[HISS] unsaturated bond on a Ga atom bonded to three N atoms, close to the interface of HfO₂ on GaN(0001), 0.7 Å into the GaN from interface 1, the Ga face, (0001), of GaN against HfO2, total charge 0, reaction: Ga• + H2O → Ga-OH + H (remark: one path at one site in one model; the released atom ends up bonded, not free; a doubtful saddle; no saddle lies above both ends; more than one step, with one saddle converged; not checked against measurements): energy of the transition state relative to the neutral dangling bond alone and H2O in the gas = 0.43 eV